MgMnBr6 in P-31m | r2SCAN+U+rVV10 | quadrupole coupling size (Mn) 0.370 MHz | highest NQR line (Mn) 0.111 MHz | field gradient Vzz (Br) 40.4 ×10²¹ V/m² | field gradient's asymmetry (Br) 0.47 | quadrupole coupling size (Br) 302 MHz | highest NQR line (Br) 156 MHz